Computed values

At the DFT (r2SCAN) level, interstitial Ni in amorphous Zr2Al2O7 (charge q = +2, EF − E_VBM = Eg/2, mean of the per-cell minimum-energy sites) (remark: not checked against measurements; a learned potential made the glass) shows a heat of solution relative to bulk Ni of 0.79 eV and a solution energy relative to a free Ni atom of -3.80 eV.
At the DFT (r2SCAN) level, interstitial P in amorphous Ni50Zr50 (relaxed from the largest voids, site-averaged) (remark: not checked against measurements; a learned potential made the glass) shows a heat of solution relative to bulk P of -2.44 eV and a saddle-point solution energy of the lowest-barrier hop vs. bulk P of -1.54 eV.
According to PBEsol on r²SCAN geometries, Pt on C's site in Ti3SiC2 (P63/mmc) (remark: not checked against measurements) has a defect formation energy of dissolved Pt, carbon chemical potential from diamond, Pt from its bulk of 4.46 eV.
According to DFT (r2SCAN), manganese substituting for ruthenium in RuTi (Pm-3m, #221) (remark: not checked against measurements) has a solution energy of Mn relative to bulk Mn and bulk Ru of 1.18 eV.
According to RPBE on r²SCAN geometries, Hf on V's site in V2AlC (P63/mmc) (remark: not checked against measurements) has a solution energy of Hf relative to bulk Hf and bulk V of 0.35 eV.
According to PBEsol on r²SCAN geometries, copper substituting for scandium in ScAl (Pm-3m, #221) (chemical-potential range limited by precipitation of the pure elements or by vacancies forming spontaneously, without other compounds as competing phases) (remark: not checked against measurements; may not be converged with the cell's size) has a solution energy of Cu under Sc-rich conditions, relative to bulk Cu of 0.84 eV and a solution energy of Cu under Al-rich conditions, relative to bulk Cu of -0.09 eV.
According to DFT (r2SCAN), copper substituting for osmium in OsAl (Pm-3m, #221) (remark: not checked against measurements) has a solution energy of Cu relative to bulk Cu and bulk Os of 0.08 eV.
At the r²SCAN+rVV10 on rescaled r²SCAN geometries level, the oxygen interstitial in NbB2 (P6/mmm, #191) (energetically preferred site, O with 2 neighboring B, referenced to O2 gas) (remark: not checked against measurements; the real crystal is probably full of vacancies, unlike this ideal one) shows a solution energy E_sol excluding zero-point energy of 1.60 eV and an energy of solution corrected for zero-point vibrations using r2SCAN frequencies of 1.67 eV.
At the optB86b-vdW on r²SCAN geometries level, vanadium substituting for ruthenium in RuSi (Pm-3m, #221) (chemical-potential range limited by precipitation of the pure elements or by vacancies forming spontaneously, without other compounds as competing phases) (remark: not checked against measurements; the lone guest isn't fully relaxed) shows a solution energy of V under Ru-rich conditions, relative to bulk V of 0.36 eV and a solution energy of V under Si-rich conditions, relative to bulk V of -0.24 eV.
According to DFT (r2SCAN), the zinc interstitial in Zr (P6_3/mmc, #194) (remark: not checked against measurements) has a heat of solution of Zn from bulk zinc of 1.66 eV.
At the optB86b-vdW on r²SCAN geometries level, manganese substituting for tungsten in W2N (I4_1/amd, #141) (remark: not checked against measurements; the host's order may not be its lowest) shows a solution energy of Mn relative to bulk Mn and bulk W of -0.26 eV.
According to r²SCAN+rVV10 on rescaled r²SCAN geometries, O trapped at a vacancy of B in ZrB2 (P6/mmm) (O next to 1 B, including the vacancy's formation, O taken from H2O with release of H2, removed B referred to the pure element) (remark: not checked against measurements) has a solution energy E_sol excluding zero-point energy of 3.83 eV and an energy of solution corrected for zero-point vibrations using r2SCAN frequencies of 3.62 eV.